Computed values

zinc-blende AsB, (110)-oriented surface, 11.8 Å film; LDA (remark: doubtful: it includes the strain energy of another functional's geometry); surface energy: 1.85 J/m²
NbNi2 (#194); GGA-PBEsol; density of states within about 0.4 eV of the Fermi level: 1.335 states/eV per atom
Cd6S5Se (#146), substitutional In on the Cd site (In_Cd) (site 1 of 4), 1 in 12; OFR2 (remark: doubtful: it includes the strain energy of another functional's geometry); substitution energy: 0.97 eV
Cd5SSe3Te (R3m); Stillinger-Weber (force field); shear modulus (Hill average): 28.86 GPa; Young's modulus (Hill average): 72.93 GPa; elastic constant C11: 90.36 GPa; elastic constant C12: 31.85 GPa; elastic constant C13: 29.99 GPa; elastic constant C33: 98.57 GPa
AsB3P2 (#156), (11-20)-oriented surface, 8.1 Å film; HSE; theoretical band gap: 1.31 eV
Ga2Al2Te3Se3 (P1); PBEsol+D3(BJ) (remark: doubtful: it includes the strain energy of another functional's geometry); energy of mixing from GaAlTe3 and GaAlSe3 in the Cc structure: 19.64 meV/atom
Pb3Se4Sn (#139), neutral H in an interstitial position (H_i), 32-atom cell, from the pure elements; MACE-MPA-0 (machine-learned potential); formation energy: 0.76 eV
HgC4N2H4Br2 (#12), neutral C-on-N antisite (C_N), 26-atom cell; rVV10; net spin moment of the cell: 1 μB; largest spin moment on one atom: 0.184 μB
Ge2O6V (#15), (001)-oriented surface, 7.8 Å film; r²SCAN; magnetic moment: 0.11 μB per atom
imiterite Ag2HgS2, (010)-oriented surface, 7.9 Å film; HSE; surface energy: 0.39 J/m²
Ta5Se2, sheet; AM05; work function: 3.80 eV
Zr3N2 (R-3c); r²SCAN; density of states within about 0.4 eV of the Fermi level: 0.470 states/eV per atom
BaMnAl3 (Pm-3m), neutral Ba-on-Al antisite, 40-atom cell; rMS-RPBEl (remark: doubtful); density of states within about 0.4 eV of the Fermi level: 0.382 states/eV per atom
Ru3CoRh2Al6 (Cmmm); HSE; density of states within about 0.4 eV of the Fermi level: 0.276 states/eV per atom
PdTiZr (#129), (100)-oriented surface, 7.9 Å film; GGA-PBEsol; surface energy: 2.17 J/m²
Be2MgS3 (#9), (010)-oriented surface, 16.4 Å film; HSE; ionization energy: 6.76 eV
CrNiPt2 (#119), substitutional Fe on the Ni site (Fe_Ni), 1 in 8; GGA-PBEsol; lattice constant a: 3.716 Å; lattice constant c: 7.672 Å; mean distance from the doped site to its 12 nearest neighbours: 2.660 Å; change in volume per atom: 0.298 %
BaGa (#139), substitutional Sn on the Ga site (Sn_Ga), 6.25% Sn; r²SCAN (remark: doubtful: the cells may differ in a second way, such as a distortion that only some of them made, so their differences needn't come from the stated change); density of states within about 0.4 eV of the Fermi level: 0.600 states/eV per atom
Ir2MgSc3 (#123), (110)-oriented surface, 6.6 Å film; HSE (remark: doubtful); density of states within about 0.2 eV of the Fermi level: 0.748 states/eV per atom
As2B2GaSb (#44); r2SCAN+SOC (remark: doubtful: it includes the strain energy of another functional's geometry); formation energy: 0.09 eV per atom
Ru3W (#139); r2SCAN+SOC; volume: 14.1 Å³ per atom
AuCu2Ti (#225); PET-OMat-S (machine-learned potential); bulk modulus: 149 GPa
ordered ZnSe0.5Te0.5 (#25), neutral Te-on-Zn antisite (Te_Zn) (next to 4 Te), 24-atom cell; LAK (remark: doubtful); net spin moment of the cell: 0.272 μB; largest spin moment on one atom: 0.062 μB
gamma-InSe, substitutional Ir on the In site (Ir_In) (site 2 of 2), 1 in 14; LDA (remark: doubtful: it includes the strain energy of another functional's geometry); substitution energy: 3.13 eV
B4MnTa (#191), substitutional Cu on the Mn site (Cu_Mn), 1 in 8; SOGGA (remark: doubtful: it includes the strain energy of another functional's geometry); substitution energy: 2.22 eV
AlCo4GaZr4 (#12); GGA-PBEsol (remark: doubtful: it relaxed to a cell whose proportions differ from the given one's by over 8%); formation energy: -0.50 eV per atom
HfTaSi, (001) film, about 7 Å thick (on the ordered crystal's own axes), with Nb for the outermost Hf; WC; density of states within about 0.2 eV of the Fermi level: 0.571 states/eV per atom
Ir2Sb2TaY (#31), (110)-oriented surface, 12.0 Å film; LDA; ionization energy: 3.73 eV
AlCNNb (#156), substitutional Mo on the Nb site (Mo_Nb) (next to 1 C and 4 N), 1 in 12; LDA (remark: doubtful: it includes the strain energy of another functional's geometry); substitution energy: 1.16 eV
F6InZn (#148), (11-20)-oriented surface, 7.9 Å film; r2SCAN+rVV10+SOC (remark: doubtful: it includes the strain energy of another functional's geometry); surface energy: 0.71 J/m²
C6Ta4TiW (#156), substitutional Zr on the Ta site (Zr_Ta) (site 2 of 4), 1 in 16; r²SCAN; substitution energy: -0.52 eV
HfSe6TiV (#8), 2D slab, 1 layer; HISS; largest spin moment on one atom: 1.826 μB